thermal ALD of HfN on Hf/N-terminated HfN(100) from Hf(N(CH3)2)3Cp, then (CH3)3CNH2, doses: 10 Pa for 2 s then 100 Pa for 10 s, with 5 s purges by a mean-field microkinetic model on rev-vdW-DF2 (worse than guessing on published processes) (remark: this model missed its lab check; the model lacks some of a nitride's states, so a lack of growth may be false; growth from the precursor alone may be false; the model has no sink for the precursor's carbon, so any that stays limits growth; no growth of HfN, with solid C favoured; that may be false, as this functional puts deposition too far uphill) -> net Hf growth per cycle (400 °C) 0.00 atoms/nm², net N growth per cycle (400 °C) 0.00 atoms/nm²